Computed values

BeAl$_{2}$B$_{28}$ (space group P1); r2SCAN with spin–orbit coupling; valence spin splitting: 0.00 meV; conduction spin splitting: 0.00 meV
Rb$_{2}$BaAcF$_{8}$ (space group I-4m2); DFT-r2SCAN; volume: 20.6 Å³ per atom
Ca3Ni4Al2 (space group C2/m); DFT-r2SCAN; permittivity at 633 nm (ε1): -4.8; permittivity at 633 nm (ε2): 13
LaPdCuP$_{2}$ (space group I-4m2); DFT-r2SCAN; volume: 17.1 Å³ per atom
Ca$_{2}$Ir$_{3}$Zn (space group R-3m); DFT-r2SCAN; resistivity times mean free path along worst axis: 21.2 ×10⁻¹⁶ Ω m²
Ba$_{2}$CuMgMo$_{2}$F$_{14}$ (space group C2/c); r2SCAN+U shifted to the HSE06 gap; refractive index at 589 nm (at 37° from a): 1.60; refractive index at 589 nm (at 37° from c): 1.71; refractive index at 589 nm (along b): 1.71
Mn$_{4}$FeO$_{8}$ (space group C2/m); r2SCAN+U; electrons per atom (filled shells, Mn 3d): 4.9; band centre from the valence band top (filled shells, Mn 3d): -4.73 eV; electrons per atom (filled shells, Fe 3d): 5.7; band centre from the valence band top (filled shells, Fe 3d): -6.90 eV; electrons per atom (filled shells, O 2p): 5.0; band centre from the valence band top (filled shells, O 2p): -4.43 eV
Ra$_{2}$LuTaO$_{6}$ (space group Fm-3m); r2SCAN shifted to the HSE06 gap; onset of direct absorption at 10 per μm: 5.37 eV; direct absorption at 589 nm: 0.00 per μm; efficiency of an ideal solar cell 0.5 μm thick by direct absorption: 0.0 %
Mg12CuIn3 (space group P4/mmm); DFT-r2SCAN; reflectance (450 nm): 83 %; reflectance (550 nm): 82 %; reflectance (633 nm): 86 %; reflectance (650 nm): 87 %
Ta$_{6}$NbRh (space group Amm2); DFT-r2SCAN; electrons per atom (filled shells, Ta 5d): 4.0; band centre from the Fermi level (filled shells, Ta 5d): -1.96 eV; electrons per atom (filled shells, Nb 4d): 4.3; band centre from the Fermi level (filled shells, Nb 4d): -1.99 eV; electrons per atom (filled shells, Rh 4d): 8.2; band centre from the Fermi level (filled shells, Rh 4d): -3.25 eV
TbCo2B2 (space group I4/mmm); DFT-r2SCAN; unscreened plasma energy of free electrons: 4.33 eV; least unscreened plasma energy over polarisations: 3.87 eV; lowest plasmon: 14.62 eV; sunlight absorbed by an opaque piece: 47 %; daylight through a 10 nm film: 30 %; width of hyperbolic range: 0.00 eV
La3ScSe4 (space group Cmmm); r2SCAN+rVV10; field gradient Vzz (Sc): -0.36 ×10²¹ V/m²; field gradient's asymmetry (Sc): 0.01; quadrupole coupling size (Sc): 1.92 MHz; highest NQR line (Sc): 0.410 MHz